Computed values

1. CaH(BH4) (Pmn21): evGW0 calculated electronic band gap 6.21 eV
2. HgSi2O5 (Cmm2): r2SCANh calculated electronic band gap 3.97 eV
3. Li5MnN4 (lithium manganese nitride) (P-42m): HSE06 calculated electronic band gap 1.15 eV
4. double perovskite Ba2CaTeO6: HSE06 calculated electronic band gap 5.22 eV
5. NaLiNi2F6 (sodium lithium nickel fluoride) (Pc): HSE06 calculated electronic band gap 6.26 eV
6. Zr6RhSb2 (zirconium rhodium antimonide) (P-62m): r²SCAN calculated electronic band gap 0.00 eV
7. Rb3MgH5 (rubidium magnesium hydride) (I4/mcm): HSE06 calculated electronic band gap 4.02 eV
8. CsFe2AuO5 (cesium iron gold oxide) (Cmme): r2SCAN+U calculated electronic band gap 1.40 eV
9. Li4PbO4 (lithium lead oxide) (C2): HSE06 calculated electronic band gap 3.02 eV
10. Li10Ti3Si2O15 (Cmc21): r²SCAN calculated electronic band gap 4.58 eV
11. Mn5AlTe8 (P3m1): r2SCAN+rVV10 calculated electronic band gap 0.00 eV
12. Na3MgNbO5 (sodium magnesium niobium oxide) (P2/c): HSE06 calculated electronic band gap 4.53 eV
13. NaInS2 (P2): r²SCAN calculated electronic band gap 0.50 eV [experiment: NaInS2 (R-3m): band gap = 2.3 eV]
14. EuB2O3F2 (P21): r²SCAN calculated electronic band gap 2.42 eV
15. LaTeF (P4/nmm): HSE06 calculated electronic band gap 1.29 eV
16. palmierite-type Ba3Nb2O8 (R-3m): HSE06 calculated electronic band gap 6.19 eV